When YLiO2 (space group #194) is calculated with r²SCAN, the reciprocal of the direction-averaged inverse hole effective mass is 1.393 m0. When H4MnBi3NS6 (space group #146) is calculated with HSE06, the heat of formation is -0.41 eV per atom. We ran HSE06 on MgMn4S3Se2 (space group R3m) (remark: not the ground state) and found that its max. atomic spin moment m_s is 4.603 μ_B. When MnCo3Pd (space group Imm2) (-2.4% biaxial strain in the (010) plane) is calculated with HSE06, the density of states N(E) averaged over approximately E_F ± 0.2 eV is 0.343 states/eV per atom, the electron spin polarization in an energy window around E_F is -34.42 % and the max. atomic spin moment m_s is 3.724 μ_B. We ran TM on HgSbAs (space group #160) (remark: doubtful: it includes the strain energy of another functional's geometry) and found that its heat of formation is 0.09 eV per atom. When CuPN2 (space group I-42d) (-0.8% uniaxial strain along [001]) is calculated with PBEsol, the electron band mass is 0.42 m0. We ran r²SCAN+rVV10 on GePb8C3 (space group #156) (under biaxial strain of +1% in the (0001) plane, other dimensions fixed) and found that its density of states N(E) averaged over approximately E_F ± 0.4 eV is 0.400 states/eV per atom, its strain-induced change in total energy is 1.364 meV/atom and its average in-plane stress (σ_xx + σ_yy)/2 (tensile > 0) is 1.071 GPa. When InNbF5 (space group #74) is calculated with PET-MAD-S 1.6 (machine-learned potential) (remark: without LO-TO splitting), the highest optical phonon frequency at Γ is 586 cm^-1. We ran PBEsol on NaAcPb2S4 (space group Cmme) and found that its heat of formation is -1.18 eV per atom. When ZrTa3Si2 (space group #42) is calculated with MACE-MPA-0 (machine-learned potential), the incompressibility is 202 GPa. When Ca2Rh (space group #225) is calculated with HISS, the calculated band gap E_g is 0.00 eV. When Zr2TiV6Mn3 (space group #71) (under uniaxial strain of +0.5% in the [001] direction) is calculated with MACE-MPA-0 (machine-learned potential), the atomic volume is 14.3 Å³/atom. When AuNi2InSn4 (space group #164) is calculated with MACE-MPA-0 (machine-learned potential) (remark: without LO-TO splitting), the highest optical phonon frequency at Γ is 202 cm^-1. We ran PBEsol on TiMnCoGa (space group F-43m) (-2.4% biaxial strain in the (001) plane, other dimensions held) and found that its magnetic moment is 0.23 μB/atom. We ran PBEsol on Sc2TeSe (space group P4/mmm) and found that its c13 is 20.14 GPa, its c33 is 196.8 GPa, its c44 is 16.04 GPa, its Voigt-Reuss-Hill Poisson ratio ν_VRH is 0.308, its aggregate compressional wave velocity V_P is 4.745 km s⁻¹ and its v_t (polycrystal) is 2.498 km s⁻¹. When KTlCa2Br6 (space group #146) is calculated with PET-OMAD-S (machine-learned potential), the c44 is 9.23 GPa, the Voigt-Reuss-Hill Poisson ratio ν_VRH is 0.346, the aggregate compressional wave velocity V_P is 2.820 km s⁻¹, the v_t (polycrystal) is 1.370 km s⁻¹ and the Debye temperature from elastic constants is 141.5 K.